Calculated properties

Ti3Ru6AlSi2 (Immm) was studied in r2SCAN, where its bulk modulus equals 252 GPa.
Within r2SCAN, monoclinic Zr5N7 (C2/m) is found to have a bulk modulus of 229 GPa.
Within r2SCAN+U+rVV10, monoclinic TaVO5 (P2/c) is found to have a bulk modulus of 139 GPa.
Within r2SCAN+rVV10, cubic Ac3TlO (Pm-3m) is found to have a bulk modulus of 60 GPa.
Within r2SCAN, tetragonal Mg11Zn4CrS16 (I4/mmm) is found to have a bulk modulus of 83 GPa.
Within r2SCAN, hexagonal SrAu5 (P6/mmm) is found to have a bulk modulus of 103 GPa.
Within PBEsol, orthorhombic Ti2BeN (Cmcm) is found to have a bulk modulus of 173 GPa.
triclinic Cs2TeBrClF4 (P-1) was studied in r2SCAN, where its bulk modulus equals 10 GPa.
cubic TiO2 (Pm-3m) was studied in r2SCAN, where its bulk modulus equals 147 GPa. In the lab, TiO2 (phase not stated) shows a bulk modulus of 214 GPa (adiabatic).
Within r2SCAN, W4GeSi7 (P4mm) is found to have a bulk modulus of 228 GPa.
orthorhombic Cd14TiSe16 (Pma2) was studied in r2SCAN+rVV10, where its bulk modulus equals 44 GPa.
Within r2SCAN+rVV10, tetragonal CdIn2GeP4 (I-42m) is found to have a bulk modulus of 73 GPa.
tetragonal Pt2Zn5Al (P4/mmm) was studied in r2SCAN, where its bulk modulus equals 153 GPa.
Within r2SCAN, CaNb2O4 (Pbcm) is found to have a bulk modulus of 160 GPa.
Within r2SCAN+U, orthorhombic ZnV2O4(OH)2 (Pnma) is found to have a bulk modulus of 104 GPa.
triclinic TlAl7W12O48 (P1) was studied in r2SCAN, where its bulk modulus equals 36 GPa.
Cs2Na2SnSi11As10P2 (P1) was studied in r2SCAN, where its bulk modulus equals 25 GPa.
Within r2SCAN+rVV10, cubic AgZn4S4Cl (P213) is found to have a bulk modulus of 43 GPa.
Within r2SCAN+U+rVV10, B-V2O5 (C2/c) is found to have a bulk modulus of 143 GPa. Experiment gives V2O5 (Pmmn) a bulk modulus of 50 GPa.
rhombohedral TiMoCrAl2C2 (R3m) was studied in r2SCAN, where its bulk modulus equals 164 GPa.
Within r2SCAN, trigonal Ni3ReTe8 (P-3m1) is found to have a bulk modulus of 39 GPa.
potassium-intercalated graphite (KC8) was studied in r2SCAN, where its bulk modulus equals 111 GPa.
Within r2SCAN, hexagonal Cr6C5N (P-62m) is found to have a bulk modulus of 368 GPa.
Ta2Mo4C5 (P2/m) was studied in r2SCAN, where its bulk modulus equals 333 GPa.
trigonal Cd2Al2S5 (P-3m1) was studied in r2SCAN, where its bulk modulus equals 34 GPa.
ScV3O9 (P-1) was studied in r2SCAN+U, where its bulk modulus equals 69 GPa.
Within r2SCAN, LaCdON (R-3m) is found to have a bulk modulus of 120 GPa.
hexagonal RbNbTe2 (P63/mmc) was studied in r2SCAN+rVV10, where its bulk modulus equals 49 GPa.
tetragonal KLaNi4As4 (P4/mmm) was studied in r2SCAN, where its bulk modulus equals 56 GPa.
Within r2SCAN, cubic ZrTaOs2 (Fm-3m) is found to have a bulk modulus of 259 GPa.
Within r2SCAN, Pd3Se8 (P1) is found to have a bulk modulus of 22 GPa.
trigonal Ca5LaNi9 (P31m) was studied in r2SCAN+rVV10, where its bulk modulus equals 45 GPa.